Calculated properties

crystal & space group & functional & result \\
\hline
BaCa3Pt & I4mm & r²SCAN+rVV10 & electron occupation of the 5p subshell per barium atom 6.0; centre of gravity of the occupied Ba 5p states with respect to the Fermi energy -14.21 eV; electron occupation of the 5d subshell per platinum atom 9.5; centre of gravity of the occupied Pt 5d states with respect to the Fermi energy -3.20 eV \\
intermetallic BaIrSn & C2/m & DFT (r2SCAN) & electron occupation of the 5p subshell per barium atom 6.0; centre of gravity of the occupied Ba 5p states with respect to the Fermi energy -13.71 eV; electron occupation of the 5d subshell per iridium atom 8.3; centre of gravity of the occupied Ir 5d states with respect to the Fermi energy -2.31 eV; electron occupation of the 5s subshell per tin atom 1.6; centre of gravity of the occupied Sn 5s states with respect to the Fermi energy -7.40 eV \\
intermetallic La3Pd12Sn & P4/mmm & DFT (r2SCAN) & electron occupation of the 5d subshell per lanthanum atom 2.2; centre of gravity of the occupied La 5d states with respect to the Fermi energy -2.98 eV; electron occupation of the 4f subshell per lanthanum atom 0.3; centre of gravity of the occupied La 4f states with respect to the Fermi energy -2.48 eV; electron occupation of the 4d subshell per palladium atom 9.3; centre of gravity of the occupied Pd 4d states with respect to the Fermi energy -2.75 eV \\
intermetallic LaIr2GaSn & P4/nmm & DFT (r2SCAN) & electron occupation of the 5d subshell per lanthanum atom 2.0; centre of gravity of the occupied La 5d states with respect to the Fermi energy -2.77 eV; electron occupation of the 4f subshell per lanthanum atom 0.2; centre of gravity of the occupied La 4f states with respect to the Fermi energy -1.85 eV; electron occupation of the 5d subshell per iridium atom 8.1; centre of gravity of the occupied Ir 5d states with respect to the Fermi energy -2.62 eV \\
strontium nickel boride (SrNi2B2) & Cmcm & DFT (r2SCAN) & electron occupation of the 3d subshell per nickel atom 8.8; centre of gravity of the occupied Ni 3d states with respect to the Fermi energy -2.69 eV; electron occupation of the 2p subshell per boron atom 2.9; centre of gravity of the occupied B 2p states with respect to the Fermi energy -4.02 eV \\
intermetallic La6Pt13In4 & Im-3m & DFT (r2SCAN) & electron occupation of the 5d subshell per lanthanum atom 2.1; centre of gravity of the occupied La 5d states with respect to the Fermi energy -3.21 eV; electron occupation of the 4f subshell per lanthanum atom 0.2; centre of gravity of the occupied La 4f states with respect to the Fermi energy -2.86 eV; electron occupation of the 5d subshell per platinum atom 9.0; centre of gravity of the occupied Pt 5d states with respect to the Fermi energy -3.50 eV \\
Zn2TeSe & I-42d & r²SCAN+rVV10 & electron occupation of the 4p subshell per selenium atom 5.2; centre of gravity of the occupied Se 4p states with respect to the top of the valence band -2.89 eV \\
C15H19NO4S & P2_1 & r²SCAN+rVV10 & electron occupation of the 2p subshell per nitrogen atom 3.3; centre of gravity of the occupied N 2p states with respect to the top of the valence band -5.00 eV; electron occupation of the 3p subshell per sulfur atom 4.0; centre of gravity of the occupied S 3p states with respect to the top of the valence band -2.18 eV \\
intermetallic ZrNiGa2 & Cmcm & DFT (r2SCAN) & electron occupation of the 4p subshell per gallium atom 2.4; centre of gravity of the occupied Ga 4p states with respect to the Fermi energy -3.77 eV \\
manganese palladium germanide (MnPd8Ge2) & Cm & DFT (r2SCAN) & electron occupation of the 3d subshell per manganese atom 5.4; centre of gravity of the occupied Mn 3d states with respect to the Fermi energy -3.10 eV; electron occupation of the 4d subshell per palladium atom 9.4; centre of gravity of the occupied Pd 4d states with respect to the Fermi energy -2.89 eV; electron occupation of the 4s subshell per germanium atom 1.4; centre of gravity of the occupied Ge 4s states with respect to the Fermi energy -9.42 eV \\
hafnium palladium antimonide (HfPd8Sb2) & Immm & DFT (r2SCAN) & electron occupation of the 5d subshell per hafnium atom 2.7; centre of gravity of the occupied Hf 5d states with respect to the Fermi energy -3.36 eV; electron occupation of the 4d subshell per palladium atom 9.3; centre of gravity of the occupied Pd 4d states with respect to the Fermi energy -3.34 eV; electron occupation of the 5s subshell per antimony atom 1.6; centre of gravity of the occupied Sb 5s states with respect to the Fermi energy -10.39 eV \\
thallium chromium hafnium selenide (Tl3Cr2HfSe6) & C2/m & DFT (r2SCAN) & electron occupation of the 6s subshell per thallium atom 1.8; centre of gravity of the occupied Tl 6s states with respect to the Fermi energy -5.94 eV; electron occupation of the 6p subshell per thallium atom 1.0; electron occupation of the 3d subshell per chromium atom 4.7; centre of gravity of the occupied Cr 3d states with respect to the Fermi energy -2.81 eV; electron occupation of the 5d subshell per hafnium atom 2.6 \\
intermetallic MgPdCu & Cm & DFT (r2SCAN) & electron occupation of the 4d subshell per palladium atom 9.6; centre of gravity of the occupied Pd 4d states with respect to the Fermi energy -3.23 eV; electron occupation of the 3d subshell per copper atom 9.8; centre of gravity of the occupied Cu 3d states with respect to the Fermi energy -2.88 eV \\
sodium palladium oxide (Na2Pd3O7) & P-1 & DFT (r2SCAN) & electron occupation of the 4d subshell per palladium atom 7.9; centre of gravity of the occupied Pd 4d states with respect to the top of the valence band -4.02 eV; electron occupation of the 2p subshell per oxygen atom 4.9; centre of gravity of the occupied O 2p states with respect to the top of the valence band -3.29 eV \\
intermetallic NiPd2Zn3 & P4/mmm & DFT (r2SCAN) & electron occupation of the 3d subshell per nickel atom 9.1; centre of gravity of the occupied Ni 3d states with respect to the Fermi energy -1.84 eV; electron occupation of the 4d subshell per palladium atom 9.6; centre of gravity of the occupied Pd 4d states with respect to the Fermi energy -3.35 eV; electron occupation of the 3d subshell per zinc atom 10; centre of gravity of the occupied Zn 3d states with respect to the Fermi energy -7.49 eV \\
ZrMnRh4Zn2 & P4/mmm & DFT (r2SCAN) & electron occupation of the 3d subshell per zinc atom 10; centre of gravity of the occupied Zn 3d states with respect to the Fermi energy -6.89 eV \\
NiTiAsO6 & P-31c & r²SCAN+U & electron occupation of the 3d subshell per nickel atom 8.1; centre of gravity of the occupied Ni 3d states with respect to the top of the valence band -2.74 eV; electron occupation of the 3d subshell per titanium atom 1.8; centre of gravity of the occupied Ti 3d states with respect to the top of the valence band -3.39 eV; electron occupation of the 4s subshell per arsenic atom 0.6; centre of gravity of the occupied As 4s states with respect to the top of the valence band -9.45 eV \\
barium gadolinium molybdenum oxide (Ba3Gd2MoO9) & C2/c & DFT (r2SCAN) & electron occupation of the 4d subshell per molybdenum atom 3.4; centre of gravity of the occupied Mo 4d states with respect to the top of the valence band -4.14 eV; electron occupation of the 2p subshell per oxygen atom 5.0; centre of gravity of the occupied O 2p states with respect to the top of the valence band -1.66 eV \\
rubidium copper magnesium fluoride (RbCuMgF6) & Imma & DFT (r2SCAN) & electron occupation of the 4p subshell per rubidium atom 6.0; centre of gravity of the occupied Rb 4p states with respect to the top of the valence band -7.37 eV; electron occupation of the 3d subshell per copper atom 8.7; centre of gravity of the occupied Cu 3d states with respect to the top of the valence band -3.30 eV; electron occupation of the 2p subshell per fluorine atom 5.7; centre of gravity of the occupied F 2p states with respect to the top of the valence band -1.88 eV \\
KUBS4 & P2_1/m & DFT (r2SCAN) & electron occupation of the 3p subshell per sulfur atom 4.5; centre of gravity of the occupied S 3p states with respect to the top of the valence band -2.86 eV \\
cesium lanthanum bismuth oxide (Cs3LaBi2O6) & P-3m1 & r²SCAN+rVV10 & electron occupation of the 6s subshell per bismuth atom 1.4; centre of gravity of the occupied Bi 6s states with respect to the top of the valence band -8.21 eV; electron occupation of the 6p subshell per bismuth atom 1.8; centre of gravity of the occupied Bi 6p states with respect to the top of the valence band -2.47 eV; electron occupation of the 2p subshell per oxygen atom 5.0; centre of gravity of the occupied O 2p states with respect to the top of the valence band -1.25 eV \\
intermetallic LaYRhPd & F-43m & DFT (r2SCAN) & electron occupation of the 4d subshell per rhodium atom 8.4; centre of gravity of the occupied Rh 4d states with respect to the Fermi energy -2.27 eV; electron occupation of the 4d subshell per palladium atom 9.2; centre of gravity of the occupied Pd 4d states with respect to the Fermi energy -3.43 eV \\
strontium tantalum oxide (Sr3TaO6) & P2_1/c & DFT (r2SCAN) & electron occupation of the 5d subshell per tantalum atom 2.3; centre of gravity of the occupied Ta 5d states with respect to the Fermi energy -3.01 eV; electron occupation of the 2p subshell per oxygen atom 5.1; centre of gravity of the occupied O 2p states with respect to the Fermi energy -1.55 eV \\
intermetallic ScNi4Ga8 & I4/mmm & DFT (r2SCAN) & electron occupation of the 4p subshell per gallium atom 2.3; centre of gravity of the occupied Ga 4p states with respect to the Fermi energy -4.56 eV \\
Ca2AlGe3 & Pnma & DFT (r2SCAN) & electron occupation of the 3p subshell per aluminum atom 2.1; centre of gravity of the occupied Al 3p states with respect to the Fermi energy -4.19 eV; electron occupation of the 4s subshell per germanium atom 1.5; centre of gravity of the occupied Ge 4s states with respect to the Fermi energy -8.36 eV; electron occupation of the 4p subshell per germanium atom 3.4; centre of gravity of the occupied Ge 4p states with respect to the Fermi energy -2.45 eV \\
intermetallic W2Rh9Cu & P4/mmm & DFT (r2SCAN) & electron occupation of the 5d subshell per tungsten atom 4.7; centre of gravity of the occupied W 5d states with respect to the Fermi energy -3.66 eV; electron occupation of the 4d subshell per rhodium atom 8.2; centre of gravity of the occupied Rh 4d states with respect to the Fermi energy -3.14 eV; electron occupation of the 3d subshell per copper atom 9.7; centre of gravity of the occupied Cu 3d states with respect to the Fermi energy -2.56 eV \\
intermetallic Ir3Ga & I4/mmm & DFT (r2SCAN) & electron occupation of the 5d subshell per iridium atom 7.9; centre of gravity of the occupied Ir 5d states with respect to the Fermi energy -3.59 eV; electron occupation of the 4s subshell per gallium atom 1.2; centre of gravity of the occupied Ga 4s states with respect to the Fermi energy -8.16 eV; electron occupation of the 4p subshell per gallium atom 2.3; centre of gravity of the occupied Ga 4p states with respect to the Fermi energy -5.13 eV \\
AuGeSe3 & C2/m & r²SCAN+rVV10 & electron occupation of the 5d subshell per gold atom 9.5; centre of gravity of the occupied Au 5d states with respect to the Fermi energy -4.58 eV; electron occupation of the 4s subshell per germanium atom 1.4; centre of gravity of the occupied Ge 4s states with respect to the Fermi energy -10.26 eV; electron occupation of the 4p subshell per germanium atom 2.3; electron occupation of the 4p subshell per selenium atom 4.4 \\
intermetallic ZnAl5 & Cm & DFT (r2SCAN) & electron occupation of the 3d subshell per zinc atom 9.9; centre of gravity of the occupied Zn 3d states with respect to the Fermi energy -7.94 eV; electron occupation of the 3p subshell per aluminum atom 2.2; centre of gravity of the occupied Al 3p states with respect to the Fermi energy -4.59 eV \\
calcium manganese plutonium oxide (Ca2MnPuO6) & R-3 & r²SCAN+U & electron occupation of the 3d subshell per manganese atom 4.8; centre of gravity of the occupied Mn 3d states with respect to the top of the valence band -4.48 eV; electron occupation of the 6d subshell per plutonium atom 1.5; centre of gravity of the occupied Pu 6d states with respect to the top of the valence band -3.82 eV; electron occupation of the 5f subshell per plutonium atom 4.8; centre of gravity of the occupied Pu 5f states with respect to the top of the valence band -1.39 eV \\
intermetallic EuMgPb2 & P4/mmm & DFT (r2SCAN) & electron occupation of the 6p subshell per lead atom 2.8; centre of gravity of the occupied Pb 6p states with respect to the Fermi energy -2.12 eV \\
intermetallic ScAu2Al4 & Pnma & DFT (r2SCAN) & electron occupation of the 3d subshell per scandium atom 2.0; centre of gravity of the occupied Sc 3d states with respect to the Fermi energy -1.96 eV; electron occupation of the 5d subshell per gold atom 9.5; centre of gravity of the occupied Au 5d states with respect to the Fermi energy -6.34 eV; electron occupation of the 3p subshell per aluminum atom 2.3; centre of gravity of the occupied Al 3p states with respect to the Fermi energy -3.85 eV \\